Simulation summary

When MgFeIr2 [Fm-3m] is calculated with DFT-r2SCAN, the lowest zone-centre optic mode frequency (negative when imaginary) is 148.0 cm^-1.
When Hf2Mo2C3 [P-1] is calculated with HSEsol, the D(E) averaged from about 0.4 eV below to about 0.4 eV above EF is 0.329 states/eV per atom.
When Rb3Tl2AgO2S [P-4m2] is calculated with MACE-MPA-0 (machine-learned potential), the highest Γ-point phonon frequency of the simulation cell is 511.0 cm^-1.
We ran GAM on Hg substituting for Ga (5-fold site) in Ca2CuGa3Al4 [C222] (1 in 9) and found that its energy of substitution is 0.93 eV.
When neutral interstitial O in In4GaAlN6 [P3] (36-atom cell, from the pure elements) is calculated with DFT-HSE06 (remark: doubtful: it includes the strain energy of another functional's geometry), the defect formation enthalpy ΔHf is 0.55 eV.
When a (100) slab of ZrNbNO3 [P2_1] (14.9 Å film) is calculated with DFT-HSE06, the calculated Eg (direct) is 3.875 eV.
We ran BEEF-vdW on a (110) slab of Heusler ErPd2In (4.7 Å film) and found that its calculated E_gap is 0.00 eV.
When Y8FeGa2 [C2/m] is calculated with DFT-PBEsol (remark: without LO-TO splitting), the highest optical phonon frequency at Γ is 197 cm^-1.
We ran HSE12s on the (101) surface of Ca2Mg3La [P4/mmm] (11.1 Å film) and found that its electron work function is 3.05 eV.
When the neutral S vacancy in LaSF (lanthanum sulfofluoride) [P6_3/mmc] (24-atom cell) is calculated with DFT-PBEsol, the mean outward displacement of first-shell atoms from the defect site is -0.016 Å and the greatest distance moved by any host atom is 0.071 Å.
When Co2PtSi2 [P4/mbm] is calculated with MACE-MPA-0 (machine-learned potential), the Hill-averaged shear modulus GH is 67.92 GPa, the E_VRH is 185.7 GPa, the elastic constant C11 is 326.2 GPa, the elastic constant C12 is 216.0 GPa, the elastic constant C13 is 167.3 GPa and the elastic constant C33 is 349.6 GPa.
When MgHg2Zn3Te6 [P3m1] is calculated with DFT-r2SCAN, the lattice constant a is 4.458 Å and the cell length c is 22.10 Å.